AlB2-type ZrB2, positive charge carriers (holes) / r2SCAN + spin-orbit coupling (remark: The undoped crystal's own electrons and holes change the coefficient by 10 μV/K or more up to 10²¹ per cm³ at 300 K, up to 10²¹ at 600 K and up to 10²¹ at 900 K, and the second set's often at heavier doping and lower temperature too. Those values, of which some even have their sign reversed, hang on the overlap, and on giving electrons and holes the same relaxation time. r2SCAN can close a real gap. HSE06 gives these bands no gap) / Seebeck coefficient (1e+18 cm⁻³ doping, 600 K) -23 μV K⁻¹ / Seebeck coefficient (1e+19 cm⁻³ doping, 600 K) -23 μV K⁻¹ / Seebeck coefficient (1e+20 cm⁻³ doping, 600 K) -23 μV K⁻¹ / Seebeck coefficient (1e+21 cm⁻³ doping, 600 K) -26 μV K⁻¹